Simulation summary

N substituting for C (N_C) in zinc-blende carborundum (charge +1, no free-carrier scattering, 1e20 defects/cm³) was studied in HSE06 (partly with r2SCAN force constants) + T-matrix and Boltzmann transport (remark: the same calculation in r2SCAN missed its lab check on dopants that give free carriers; the defect's scattering is probably a little low; the change in the bonds probably reaches beyond the atoms calculated), where its average defect scattering rate of 2 THz phonons from the force-constant difference alone equals 0.0012 ns⁻¹, its average defect scattering rate of 3 THz phonons from the force-constant difference alone equals 0.0075 ns⁻¹, its average defect scattering rate of 4 THz phonons from the force-constant difference alone equals 0.032 ns⁻¹, its average defect scattering rate of 6 THz phonons from the force-constant difference alone equals 0.28 ns⁻¹, its average defect scattering rate of 8 THz phonons from the force-constant difference alone equals 1.5 ns⁻¹ and its average defect scattering rate of 12 THz phonons from the force-constant difference alone equals 9.8 ns⁻¹.